Simulation summary

1. NiCo4 (space group Immm, no. 71), (010) facet, film thickness 7.0 Å: DFT (r2SCAN) work function Φ 4.50 eV
2. Cu2P (space group Fm-3m, no. 225), (111) facet, film thickness 15.6 Å: BLYP work function Φ 4.56 eV
3. TaNb9 (space group P4/mmm), (101) surface, 12.8 Å film: hybrid DFT (HSE06) work function Φ 3.57 eV
4. CuZrGeAs (space group P4/nmm, no. 129), (100) facet, film thickness 9.2 Å: hybrid DFT (HSE06) work function Φ 4.54 eV
5. Al5GaNi6 (space group Cmmm, no. 65), (010) facet, film thickness 18.3 Å: hybrid DFT (HSE06) work function Φ 4.84 eV
6. GaPd2CaGe (space group P4/nmm, no. 129), (100) facet, film thickness 8.3 Å: hybrid DFT (HSE06) work function Φ 3.79 eV
7. YNb2O6 (space group C2/m), (010) surface, 7.6 Å film: DFT (r2SCAN) work function Φ 3.28 eV
8. NiAl2 (space group C2/m), (100) surface, 19.3 Å film: DFT-PBEsol work function Φ 4.47 eV